Calculated properties

GaSe, isolated sheet by r2SCAN => ionization energy 6.05 eV
MgSnBr6, isolated sheet by LDA+U => ionization energy 7.32 eV
VReS4, sheet, +2% biaxial strain in its plane by PBEsol => ionization energy 5.65 eV
CuGaBr4, sheet, +1% biaxial strain in its plane by HSE06 => ionization energy 6.19 eV
LuNbN2Br2, isolated sheet, same cell size and shape as ScNbN2Br2 by HSE06 (remark: doubtful) => ionization energy 7.26 eV
Tl4O3, isolated sheet by HSE06@PBE => ionization energy 5.04 eV
Sb2SeTe2, isolated sheet by HSE06 => ionization energy 5.30 eV
WSTe, isolated sheet, in-plane εxx = εyy = -1% by PBEsol (remark: doubtful) => ionization energy 4.39 eV
MoW3Se8, sheet, +3% biaxial strain in its plane by LDA => ionization energy 5.56 eV
SnGeRhVTe6, isolated sheet by PBEsol+U (remark: doubtful) => ionization energy 4.90 eV
WMoS4, sheet, +1% biaxial strain in its plane by r2SCAN => ionization energy 5.94 eV
ordered W0.5Mo0.5O3, isolated sheet by PBE (remark: doubtful) => ionization energy 8.71 eV
In2Se3, isolated sheet by PBE => ionization energy 6.18 eV
BSb, sheet by PBE => ionization energy 4.51 eV
Sb2O2ClBr, isolated sheet by PBEsol+D3 => ionization energy 6.63 eV
Sb2Te3, sheet, +1.6% uniaxial strain along a shortest lattice vector by HSE06@PBE => ionization energy 5.23 eV
ordered Sb2Se2.5S0.5, isolated sheet by PBEsol => ionization energy 5.72 eV
MnBi2S4, isolated sheet by HSE06 => ionization energy 6.38 eV
Sc2Se2Te, isolated sheet, in-plane εxx = εyy = +1.5% by PBE (remark: doubtful) => ionization energy 5.58 eV
ordered GeSe0.5Te0.5, isolated sheet by rev-vdW-DF2 => ionization energy 4.47 eV
Zn2PBr, sheet, +1.5% uniaxial strain along a shortest lattice vector by PBEsol (remark: doubtful) => ionization energy 4.25 eV
AgBP2S6, isolated sheet, in-plane εxx = εyy = +0.75% by PBEsol+D3 (remark: doubtful: it relaxed to a cell whose proportions differ from the given one's by over 8%) => ionization energy 5.47 eV
SnO, isolated sheet by HSE06 => ionization energy 5.95 eV
SnSiSSe3, sheet, +2.4% biaxial strain in its plane by r2SCAN (remark: doubtful) => ionization energy 6.10 eV